HSE06 on r²SCAN geometries run on amorphous InGaZnO4 of low density (5.24 g/cm³), O atom (bonded to 2 In and 1 Zn; 3.12 Å from the defect) at interstitial H (charge -1; as a hydroxyl; nearest metals Zn at 2.4 Å, In at 2.6 Å, In at 3.0 Å, Ga at 3.2 Å and Ga at 3.2 Å) (remark: such values missed their lab check; a learned potential made the glass; metals trap two of the electrons, and in HSE06 such forms are almost never as stable as charge +1; includes a lasting rearrangement of the glass) finished: ¹⁷O quadrupole coupling C_Q (eQV_zz/h) = 4.60 MHz